Simulation summary

## a Ga dangling bond (backed by three N) near the interface of Si3N4 on the polar faces of GaN, 0.6 Å into the GaN from interface 1, the Ga face, (0001), of GaN against Si3N4, total charge +1, reaction: Ga-H + H on an anion → bare Ga + H2
r2SCAN meta-GGA results
remark: one path at one site in one model; not checked against measurements
E(initial) − E(neutral DB) − E(H2, gas) − E(hole at GaN VBM): -2.91 eV
transition state energy (ETS) with respect to the isolated neutral DB, gaseous H2 and a hole at the GaN valence band edge: -1.58 eV
final-state energy relative to the isolated neutral dangling bond, gas-phase H2 and a hole at the GaN VBM: -1.93 eV